Simulation summary

HSE06-D3(BJ)//r2SCAN+rVV10 gives the ligand transfer Cl* + H(Me2amd) → Me2amd* + HCl (Me2amd = N,N'-dimethylacetamidinate), which hands Me2amd to a top La atom (originally bonded to 8 Cl) on (10-10) facet of LaCl3 (1.96 nm² cell) (remark: r2SCAN+rVV10 missed its lab check on barriers; a lower path may exist) a reaction barrier with respect to the adsorbed reactant of 1.86 eV, an E_TS relative to the separated reactants of 0.36 eV, a reverse activation energy from the adsorbed products of 0.08 eV and a maximum energy climb along the path through desorption, from any state to a later one of 2.03 eV.

r2SCAN on r2SCAN+rVV10 geometries gives reacted SiH4 (split into SiH3 (on O) and H (on Zn)) on hydroxylated wz-ZnO(0001) (5.6 μ-OH nm⁻²) (coverage 0.92 per nm²) (remark: the slab has an unscreened polarization field; other products may be lower) a vacuum-level shift upon adsorption (vs. the adsorbate-free surface) of 1.75 eV.

PBEsol on HSE06 geometries predicts that the Hf_Al-O_i complex in alpha-Al2O3 [R-3c, rhombohedral] (charge +2, spin 1/2, about C1 symmetry, nucleus: Hf with 7 O at 1.98 to 2.45 Å, part of the defect, 2.45 Å from the atom with the most spin) (remark: the isotropic part lacks core polarization) has a Hf-177 isotropic HFCC of -3.17 MHz and a dipolar ¹⁷⁷Hf hyperfine coupling constant T (A∥ = a_iso + 2T) of -0.29 MHz.

rev-vdW-DF2//r2SCAN+rVV10 gives the reaction CoCp2 → Co(C5H5)* + C5H5* (dissociative adsorption) on clean iridium (111) surface (1.02 nm² cell) (remark: r2SCAN+rVV10 missed its lab check on barriers; a higher saddle may lie on the way; its electronic state is in doubt; the saddle covers only a later part of the step; the saddle covers only part of the step; the saddle may be that of another motion) an activation energy of the reverse reaction of 2.76 eV.

r²SCAN predicts that a Zn atom (bonded to 5 O; 2.94 Å from the defect) at an O vacancy holding one H (charge +1; as H on metal; the missing O was bonded to 2 In and 2 Ga; nearest metals In at 2.1 Å, Ga at 2.2 Å, Ga at 2.4 Å, In at 2.5 Å and Zn at 2.9 Å) in amorphous In-Ga-Zn-O (In:Ga:Zn = 2:3:1) (remark: not checked against measurements; a learned potential made the glass; without the cell's charged background, about 0.2 eV higher per unit of positive charge; with the core hole its sign may differ) has an initial-state Zn 1s core-level binding energy shift relative to the Zn average in the defect-free film of -0.14 eV and a Zn 1s binding energy shift without final-state effects, relative to the same atom in the absence of the defect of -0.29 eV.

r2SCAN-D4/SMD//B3LYP-D4 gives Si–O bond cleavage in Si(OSiH3)(OH)2-OSiH3 (a cluster model of SiO2) by H3PO4 in aqueous solution (3 further explicit waters, etchant at 1 mol/L, associative path) (remark: this method missed its lab check) a Gibbs energy of activation for TS1 measured from the separated reactants (Si-O formation and H transfer, 25 °C) of 49.3 kJ/mol.

RPBE//rev-vdW-DF2 predicts that Ni(cyclo[CCHCHCHCH])Cp adsorbed on Al-terminated Ni2Al3(10-11) (remark: the same calculation in rev-vdW-DF2 missed its lab check) has a formation energy w.r.t. Ni(s) + CH4(g) + H2(g) of 11.67 eV.

r2SCAN molecular dynamics gives the Te primary knock-on atom (PKA) in Sb2Te3 (tetradymite structure, bonded to 6 Sb, 140-atom cell at 0 K, at r2SCAN+rVV10's lattice, kicked along [0.09 0.91 -1 -0.23], 41° from pointing at a bonded neighbour, on a line that passes 0.9 Å from the Te atom 4.3 Å ahead) (remark: not checked against measurements) a TDE for any surviving defect of 16.4 eV and a threshold displacement energy for Frenkel pair formation (not necessarily involving the struck atom) of 16.4 eV.

r²SCAN gives the Mg_In-Ti_In complex in bixbyite In2O3 (charge 0, on the In site with 6 O at 2.18 Å and the In site with 6 O at 2.13 to 2.23 Å) (remark: such values missed their lab check) an O 1s E_B(defective) − E_B(pristine) in the initial-state picture for an atom 3.0 Å from the defect centre of 0.07 eV, an initial-state contribution to the O 1s XPS binding-energy shift from the pristine crystal, averaged over 2 atoms 3.5 Å from the defect centre of -0.50 eV and an O 1s E_B(defective) − E_B(pristine) in the initial-state picture for an atom 3.6 Å from the defect centre of 0.07 eV.

BEEF-vdW on rev-vdW-DF2 geometries predicts that an ordered monolayer of the carboxylic acid C12H25NO2 (R-COOH → RCOO* + H*, R = 11-aminoundecyl, H* on a surface anion) on anatase-type TiO2 with a clean exposed (101) plane (5.17 molecules per nm², 2 per cell) (remark: this kind of calculation missed its lab check; such changes were mostly too negative) has a vacuum level shift ΔE_vac on coating, excluding band bending of -0.34 eV.

r2SCAN on r2SCAN+rVV10 geometries predicts that a surface O atom (bonded to 2 Hf, and to Si of the adsorbate; 0.6 Å below the adsorbate-free surface's top heavy atom) beside reacted SiI4 (split into I3Si (on Hf and O) and I (on Hf)) on monoclinic HfO2(-111) hydroxylated to 2.3 bridged and 2.3 terminal OH groups/nm² (coverage 0.76 per nm²) (remark: other products may be lower) has a Bader atomic charge q(O) in the electronic ground state of -1.51 e and a final-state Bader charge of O, including the core-hole charge of -0.90 e.

r2SCAN+rVV10 gives TiO2 in the rutile structure with Ga on 2 of the Ti sites and 1 O site left vacant in 8 formula units (lowest arrangement found, (101) film clamped to the lattice of IrO2, space group P1, the ideal rutile cell's axes) (remark: not checked against measurements; for one orientation of the dopants; the film keeps a shear from its dopants' order; undoped rutile TiO2 comes out much too soft; includes local shifts around the defects) an ionic polarisation using formal charges of 11.1 μC/cm².

HSE06 gives substitutional Zn on an Hf site near the amorphous HfO2/amorphous InGa3Zn2O8 interface (5.6 Å into the amorphous HfO2 from interface 2, at a site bonded to 7 O) (remark: one site in one model) a total spin magnetisation in charge state +2 of 0.00 Bohr magnetons, a d_min of the Zn atom (bond to O, q = +2) of 1.908 Å and an atomic charge of Zn in the intrinsic atomic orbital basis, charge state +2 of 1.53 e.

r²SCAN gives the C_O-Zn_Ga complex in beta-Ga2O3 [C2/m, monoclinic] (charge 0, at a 3-fold site of O and a 4-fold site of Ga, C1 symmetry, local vibrational mode: the only one, mainly a stretch of O-C) (remark: its lab check passed, but had no case like this; may lie within the host's longitudinal optical band) a Δω_harm (¹⁶O → ¹⁸O at an O site 1.48 Å from the defect C) of -12.6 cm^-1.

HSE06 gives Ag on Mg's site in MgO [Fm-3m] (net spin 2 μB at charge +1 and 1 μB at charge 0) a mass-weighted displacement ΔQ between charge states +1 and 0 of 1.31 amu^½ Å and a largest atom displacement on changing charge state, +1/0 of 0.16 Å.

r²SCAN predicts that monoclinic (P21/c) HfO2 with Sc on 12.5% of the cation sites and W on 6.25% of the cation sites (stress-free, one quasi-random Hf26Sc4W2O64 cell) has a tr(ε^S)/3 (static, relative) of 18.9, a smallest principal value of ε_r^S (static) of 15.3, an intermediate principal component of the static permittivity tensor (clamped) of 19.6 and a maximum principal value of the clamped static dielectric tensor (constant strain) of 21.8.

PBEsol ΔSCF on r2SCAN+rVV10 geometries predicts that a C atom (in C2H5OSi; bonded to 3 H and C) of the adsorbed product of the step O-H* + (O)2Si(OEt)2* → (O)3Si(OEt)* + EtOH (earlier: Si(OEt)4 binds at O-H and loses OEt as EtOH, then the grafted group loses OEt as EtOH to another O-H) on am-SiO2 with a surface OH concentration of 4.1 per nm² (coverage 0.69 per nm²) (remark: not checked against measurements; one small patch, and a learned potential made the glass; the surface is metastable, as it has a lower form; the product may have lower forms) has a core-level C 1s binding-energy shift relative to C bonded to 3 H and C in gaseous Si(OEt)4 of -0.13 eV.

LAK on r2SCAN geometries gives a Zn atom (bonded to 4 O; to 5 O without the defect; 2.41 Å from the defect) at an O vacancy holding two H (charge +2; as one H on metal and a hydroxyl; the missing O was bonded to 3 In and 1 Zn; nearest metals In at 2.1 Å, In at 2.1 Å, In at 2.6 Å, Zn at 2.9 Å and In at 3.2 Å) in amorphous In-Zn oxide (In:Zn = 2:1) (remark: such values missed their lab check; a learned potential made the glass) a QCC C_Q for Zn-67 of 31.0 MHz.

HISS predicts that Cu on Ti's site in tetragonal SrTiO3 [I4/mcm] (net spin 2 μB at charge -1 and 1 μB at charge -2) (remark: depends on the cell's size; may include a distortion of the host itself) has a mass-weighted displacement ΔQ between charge states -1 and -2 of 2.73 amu^½ Å and a largest atom displacement on changing charge state, -1/-2 of 0.18 Å.

r2SCAN on HSE06 geometries gives the Nb_Zr-H_i complex in m-ZrO2 (charge -1, spin 1/2, about C1 symmetry, nucleus: O with 2 Zr at 2.02 to 2.10 Å, 1 Nb at 2.10 Å and 1 H at 2.13 Å, 2.1 Å from the atom with the most spin) (remark: in a test radical the isotropic part was over 25% off the all-electron value) a ¹⁷O isotropic hyperfine coupling constant of -0.90 MHz and a ¹⁷O anisotropic hfi parameter (A∥ − a)/2 of -3.28 MHz.

PBEsol on r2SCAN geometries gives an extra Li atom in amorphous W36Si14N50 (relaxed from the largest voids, mean over sites) (remark: the same calculation in r2SCAN missed its lab check; a learned potential made the glass; single hops understate the barrier to diffusion) a min E_m (single hop) of 1.28 eV.

PBEsol ΔSCF on r2SCAN+rVV10 geometries predicts that a surface Co atom (bonded to 9 Co, and to C and O of the adsorbate; level with the adsorbate-free surface's top heavy atom) beside intact adsorbed CF3COOH on bare Co(0001) slab (coverage 1.19 per nm²) (remark: its lab check passed, but had no case like this; about the mean of a spin-split line) has a cobalt 2p3/2 core-electron binding energy shift (ΔCEBE) from the same level in the substrate of -0.01 eV.

r2SCAN+rVV10 gives the reaction SiHCl2* → SiHCl* + Cl* (decomposition of an adsorbed fragment; the group's Cl moves to a surface Ge atom that is bonded to its site, and its Si atom bonds to a surface Ge atom that is bonded to its site) at neighbouring atoms of two dimers in one row (Ge-SiHCl2 and Ge-H) on Ge(001)-(2×1), bare except at the reaction site (2.56 nm² cell) (remark: this method missed its lab check on barriers; a state with two lone dangling bonds may have a lower, spin-polarized form; the reference surface relaxed to a lower form) a forward reaction barrier, E_a,fwd of 0.92 eV and an activation energy of the reverse reaction of 0.58 eV.

B3LYP-D4/C-PCM predicts that the first intermediate in H3PO4-induced Zr–O bond rupture in water for a Zr(OH)3–OZr(OH)3 cluster representing ZrO2 (1 further explicit water, etchant at 1 mol/L, a path on which the metal first binds the new group; at this point: with the bond whole and a new group other than water on the metal) has a distance between the central Zr and the leaving O of 2.021 Å.